Computed values

HISS run on orthorhombic HfV4Mo (space group Cmmm, #65), cell parameters taken from TiV4Mo finished: density of states within about 0.2 eV of the Fermi energy = 0.693 states/eV per atom
GGA-PBEsol run on NpNi2Ge2 (space group I4/mmm) (remark: not the ground state) finished: density of states within about 0.2 eV of the Fermi energy = 2.108 states/eV per atom, spin polarization ratio near the Fermi energy = 57.80 %, largest local spin magnetic moment μ_spin = 3.417 μB
HSE06 hybrid DFT run on tetragonal BaRhIrSn2 (space group I-4m2, #119), (100)-plane biaxial strain: +2.4%, cell clamped out of plane finished: density of states within about 0.2 eV of the Fermi energy = 0.264 states/eV per atom, elastic strain energy = 12.22 meV atom⁻¹, mean in-plane normal stress in the tension-positive convention = 3.274 GPa
TM run on monoclinic NaInAs (space group C2/m, #12) finished: density of states within about 0.2 eV of the Fermi energy = 0.064 states/eV per atom
GGA-PBEsol run on rhombohedral Sc4IrNi2Zn (space group R-3m, #166), uniaxial ε_[1-100] = -1.5%, ε_⊥ = 0 finished: density of states within about 0.2 eV of the Fermi energy = 0.614 states/eV per atom, elastic strain energy = 2.437 meV atom⁻¹, stress along the uniaxial loading direction (positive for tension) = -3.050 GPa
GGA-PBEsol run on cubic Rb2LiCdF6 (space group Fm-3m, #225), (001)-plane biaxial strain: +1%, cell clamped out of plane finished: density of states within about 0.2 eV of the Fermi energy = 0.752 states/eV per atom, elastic strain energy = 0.385 meV atom⁻¹, mean in-plane normal stress in the tension-positive convention = 0.924 GPa
WC run on tetragonal Hf4MoWPb2 (space group P4/mmm, #123), biaxially strained by +2% in the (100) plane finished: density of states within about 0.2 eV of the Fermi energy = 0.524 states/eV per atom
HSE06 hybrid DFT run on Co2MgSi (space group Fm-3m) finished: density of states within about 0.2 eV of the Fermi energy = 0.206 states/eV per atom, average Fermi velocity = 3.885 10⁵ m/s, shear modulus (VRH average) = 131.5 GPa, VRH Young's modulus = 320.9 GPa, elastic stiffness c11 = 361.8 GPa, elastic stiffness c12 = 105.9 GPa